Simulation summary

Calculations on orthorhombic Na2PbS2 (Pbcn, No. 60) with r2SCAN meta-GGA yield a volumetric mass density of 4.16 g/cm3, an E_compound − E_competing phases of 68 meV per atom and a crystal binding energy relative to isolated atoms of 3.14 eV atom⁻¹.

With r2SCAN meta-GGA, we obtain for cubic ThPdSn (F-43m, No. 216) a volumetric mass density of 9.75 g/cm3, an E_compound − E_competing phases of -116 meV per atom and a crystal binding energy relative to isolated atoms of 5.39 eV atom⁻¹.

With r2SCAN meta-GGA, we obtain for hexagonal CaLu4Si3 (P-6c2, No. 188) a volumetric mass density of 7.41 g/cm3, an E_compound − E_competing phases of 32 meV per atom, a crystal binding energy relative to isolated atoms of 4.87 eV atom⁻¹ and a D(E_F) of 0.18 per eV per atom.

With r2SCAN meta-GGA, we obtain for rhombohedral Ti2SnB (R-3m, No. 166) a volumetric mass density of 6.17 g/cm3, an E_compound − E_competing phases of 137 meV per atom, a crystal binding energy relative to isolated atoms of 5.25 eV atom⁻¹ and a D(E_F) of 0.48 per eV per atom.

With r2SCAN meta-GGA, we obtain for PaFe4P12 (Im-3) a volumetric mass density of 5.88 g/cm3 and a crystal binding energy relative to isolated atoms of 4.42 eV atom⁻¹.

With r2SCAN meta-GGA, we obtain for monoclinic Cs2Ag2F9 (C2/m, No. 12) a volumetric mass density of 4.15 g/cm3, an E_compound − E_competing phases of 66 meV per atom and a crystal binding energy relative to isolated atoms of 2.90 eV atom⁻¹.

With r2SCAN meta-GGA, we obtain for hexagonal Ta3Ni3SiB2 (P-62m, No. 189) a volumetric mass density of 12.12 g/cm3, an E_compound − E_competing phases of 102 meV per atom, a crystal binding energy relative to isolated atoms of 6.70 eV atom⁻¹ and a D(E_F) of 0.31 per eV per atom.

With r2SCAN meta-GGA, we obtain for tetragonal OsAl2 (I4/mmm, No. 139) a volumetric mass density of 9.79 g/cm3, an E_compound − E_competing phases of -87 meV per atom and a crystal binding energy relative to isolated atoms of 5.73 eV atom⁻¹.

With DFT (PBE), we obtain for triclinic CsHIF7 (P-1, No. 2) a volumetric mass density of 3.52 g/cm3, an E_compound − E_competing phases of -15 meV per atom and a crystal binding energy relative to isolated atoms of 3.15 eV atom⁻¹.

With r2SCAN meta-GGA, we obtain for SrNiGe2 (Cmcm) a volumetric mass density of 6.13 g/cm3, an E_compound − E_competing phases of -8 meV per atom, a crystal binding energy relative to isolated atoms of 4.10 eV atom⁻¹ and a D(E_F) of 0.51 per eV per atom.

Calculations on cubic Cs2BiIO6 (Fm-3m, No. 225) with r2SCAN+rVV10 yield a volumetric mass density of 7.31 g/cm3, an E_compound − E_competing phases of 78 meV per atom and a crystal binding energy relative to isolated atoms of 3.41 eV atom⁻¹.

Calculations on monoclinic CsPbBi (C2/c, No. 15) with r2SCAN meta-GGA yield a volumetric mass density of 5.11 g/cm3 and a crystal binding energy relative to isolated atoms of 2.25 eV atom⁻¹.